DFT results

r²SCAN+rVV10 shifted to the HSE06 gap gives Ba3NS (C2/c) a n (λ = 589 nm, E at 9° to a) of 2.41 and a n(589 nm) nearly ⊥ ab of 3.09.
r²SCAN shifted to the HSE06 gap predicts that Ag2SnF7 (C2/c) has a refractive index at 589 nm of 1.33.
r²SCAN+U shifted to the HSE06 gap predicts that NiGaTeO6 (P-31c) has a refractive index at 589 nm of 1.31.
r²SCAN+rVV10 shifted to the HSE06 gap gives C₂₈H₂₂Cl₄O₄ (P1̄, #2) a refractive index at 589 nm of 1.77.
r²SCAN shifted to the HSE06 gap gives K2Li2IrO4 (C2/m) a refractive index at 589 nm of 1.50.
r²SCAN+U shifted to the HSE06 gap gives MnV2O4 (I41/a) a refractive index at 589 nm (E ⊥ c) of 2.22 and a real part of the refractive index for E ∥ c at 589 nm of 2.34.
r²SCAN+rVV10 shifted to the HSE06 gap gives C₃₂H₁₆Cl₂N₈Sn (P1̄, #2) a refractive index at 589 nm of 0.67.
r²SCAN shifted to the HSE06 gap predicts that Cs₄O₅Ru (C2, #5) has a refractive index for 589 nm light polarised at an angle of 3° to the b-axis of 1.95.
r²SCAN+rVV10 shifted to the HSE06 gap gives C₃₈H₃₆ (P1̄, #2) a refractive index at 589 nm of 1.25.
r²SCAN shifted to the HSE06 gap gives CuNaS₂ (Pnnm, #58) a refractive index at 589 nm of 5.20.
r²SCAN shifted to the HSE06 gap predicts that Ce₅Li₅N₁₂Si₄ (P4̄b2, #117) has a refractive index at 589 nm (E ⊥ c) of 2.45 and a real part of the refractive index for E ∥ c at 589 nm of 2.39.
r²SCAN+rVV10 shifted to the HSE06 gap predicts that PbOs2O2Cl6 (Immm) has a refractive index at 589 nm of 3.89.
r²SCAN shifted to the HSE06 gap gives F₆IrK (R3̄, #148) a refractive index at 589 nm of 1.40.
r²SCAN shifted to the HSE06 gap predicts that CdLa₂O₆Rh (P2₁/c, #14) has a refractive index at 589 nm of 1.27.
r²SCAN+rVV10 shifted to the HSE06 gap gives Cl₆Cs₂CuI (I4/mmm, #139) a refractive index at 589 nm of 0.90.
r²SCAN+rVV10 shifted to the HSE06 gap predicts that Ag₂GeSe₄Sn (Pmn2₁, #31) has a refractive index at 589 nm of 3.10.
r²SCAN+rVV10 shifted to the HSE06 gap predicts that Rb3Np2PuS6 (C2/m) has a refractive index at 589 nm for light polarized along a of 2.20, a nb(589 nm) of 2.25 and a RI (λ = 589 nm, ⊥ ab plane) of 2.25.
r²SCAN+rVV10 shifted to the HSE06 gap predicts that AgAuCl₆Rb₂ (I4/mmm, #139) has a refractive index at 589 nm of 1.49.
r²SCAN+rVV10 shifted to the HSE06 gap predicts that Tl2Ce2PaS6 (C2/m) has a n(589 nm) nearly ⊥ ab of 2.40, a n (λ = 589 nm, E at 7° to a) of 2.69 and a nb(589 nm) of 2.71.
r²SCAN+rVV10 shifted to the HSE06 gap gives AuBrCsI₂ (I4/mmm, #139) a refractive index at 589 nm of 1.41.